DFT results

crystal; space group; system; method; remark; result
tetragonal TaNb₃Co₈; No. 115; -3% biaxial strain in the (001) plane; LDA; -; out-of-plane strain normal to (001) 3.169 %
Sr2TiMnO6; Fm-3m; -; PBE; not the ground state; highest spin moment of any atom 2.659 μB